Calculated properties

[PBEsol] NbIr₃ (space group Pm-3m): density of states within about 0.4 eV of the Fermi level = 0.424 states/eV per atom
[PBEsol] YZrN2 (space group P4/mmm), neutral Zr-on-Y antisite, 32-atom cell: density of states within about 0.4 eV of the Fermi level = 0.252 states/eV per atom
[HSE06] Sc₉ZrIn₂ (space group P4/mmm), Y(Sc) (site 1 of 4), 1-in-18 replacement: density of states within about 0.4 eV of the Fermi level = 0.976 states/eV per atom
[PBEsol] Ba₂AuGa₃Al₄ (space group P-4m2): density of states within about 0.4 eV of the Fermi level = 0.343 states/eV per atom
[HISS] La5Ir2Sb (space group Fmmm), neutral Sb vacancy, 32-atom cell: density of states within about 0.4 eV of the Fermi level = 0.713 states/eV per atom
[BEEF-vdW] Ni₂In₃ (space group P-3m1), Sc(Ni), Sc doping level: 8.33%: density of states within about 0.4 eV of the Fermi level = 0.390 states/eV per atom
[MGGAC] Ti₄AgCu₃Al₄ (space group Amm2): density of states within about 0.4 eV of the Fermi level = 0.528 states/eV per atom, spin polarisation near the Fermi level = -3.79 %, largest spin moment on one atom = 1.082 μB
[PBEsol] NbCo5 (space group F-43m), neutral B interstitial, 24-atom cell: density of states within about 0.4 eV of the Fermi level = 1.300 states/eV per atom, spin polarisation near the Fermi level = -46.18 %, net spin moment of the cell = 17.95 μB, largest spin moment on one atom = 1.630 μB
[rVV10] TiMo₃S₂Se₆ (space group P3m1), Bi(Mo) (site 2 of 3), 1-in-12 replacement: density of states within about 0.4 eV of the Fermi level = 0.327 states/eV per atom
[r²SCAN+SOC] LaZnGa₃ (space group I4mm): density of states within about 0.4 eV of the Fermi level = 0.243 states/eV per atom
[r²SCAN+SOC] ScCu₂Ga₃ (space group P6/mmm): density of states within about 0.4 eV of the Fermi level = 0.280 states/eV per atom
[HISS] Ti₂VMoC₄ (space group R3m), Hf(Ti) (site 1 of 2), 1-in-8 replacement (remark: doubtful: the cells may differ in a second way, such as a distortion that only some of them made, so their differences needn't come from the stated change): density of states within about 0.4 eV of the Fermi level = 0.202 states/eV per atom
[HSE12s] Ca₂Rh₄AlSi₃ (space group C222), Sb(Si) (4-fold site), 1-in-9 replacement: density of states within about 0.4 eV of the Fermi level = 0.326 states/eV per atom
[HSE06] TiWCoPt (space group Pmmm), neutral Pt vacancy, 32-atom cell: density of states within about 0.4 eV of the Fermi level = 0.673 states/eV per atom
[HSE06] La₂GaTe (space group Cmcm), Al(Ga), 1-in-8 replacement: density of states within about 0.4 eV of the Fermi level = 0.556 states/eV per atom
[HSE06] Ti₃Si (space group Cmcm): density of states within about 0.4 eV of the Fermi level = 0.616 states/eV per atom